First-principles data

Crystal  System  Method  Remark  Result
amorphous SiO2 surface bearing 4.1 OH groups per nm²  reaction O-H* + Ir(MeCp)(chd) → O-Ir(chd)* + MeCpH (Ir(MeCp)(chd) = (1,3-cyclohexadiene)(methylcyclopentadienyl)iridium) at a full inhibitor layer of (dimethylamino)trimethylsilane (bound by SiMe3(NMe2) + H* → SiC3H9* + C2H7N; 2.8 per nm²), less one molecule per cell,, lateral cell area: 1.45 nm²  r²SCAN+rVV10  one patch of a glass that a learned potential made; the slab has a lower form  reacting H-C distance at the transition state 1.34 Å; reacting Ir-O distance at the transition state 2.19 Å; reacting O-H distance at the transition state 1.29 Å; shortest reacting Ir–C distance at the TS (of 5) 2.29 Å; largest of 5 reacting Ir–C interatomic distances at the saddle point 3.17 Å
amorphous Al2O3 surface bearing 7.2 OH groups per nm²  reaction O-H* + InMe3 → O-InMe2* + CH4 (InMe3 = trimethylindium) at a full inhibitor layer of (dimethylamino)trimethylsilane (bound by SiMe3(NMe2) + H* → SiC3H9* + C2H7N; 2.7 per nm²), less one molecule per cell,, lateral cell area: 1.11 nm²  r²SCAN+rVV10  one patch of a glass that a learned potential made; the slab has a lower form  reacting H-C distance at the transition state 1.44 Å; min of the two reacting In-O distances at the TS 2.20 Å; reacting In-O distance at the transition state (longer of two) 3.32 Å; reacting O-H distance at the transition state 1.25 Å; reacting In-C distance at the transition state 2.33 Å
amorphous-like RuO2 layer on Ru(0001) with 3.8 surface OH per nm² (modelling Ru's native oxide)  reaction O-H* + Ru(tmm)(CO)3 → O-Ru(CO)3(tmm·H)* (Ru(tmm)(CO)3 = tricarbonyl(trimethylenemethane)ruthenium) at a full inhibitor layer of acetylacetone (enol) (bound by Hacac + OH* → C5H7O2* + H2O; 2.5 per nm²), lateral cell area: 1.57 nm²  r²SCAN+rVV10  one patch of a glass that a learned potential made  reacting H-C distance at the transition state 1.40 Å; reacting Ru-O distance at the transition state 2.26 Å; reacting O-H distance at the transition state 1.29 Å; reacting Ru-C distance at the transition state 2.46 Å
bare W(110) surface  reaction [C6H5N]H* + Al(iBu)3 → [C6H5N]Al(iBu)2* + isobutane (Al(iBu)3 = triisobutylaluminium) at a full inhibitor layer of aniline (bound by aniline → C6H6N* + ½ H2; 2.7 per nm²), lateral cell area: 1.48 nm²  r²SCAN+rVV10  -  reacting H-C distance at the transition state 1.44 Å; reacting Al-N distance at the transition state 1.95 Å; reacting N-H distance at the transition state 1.37 Å; reacting Al-C distance at the transition state 2.23 Å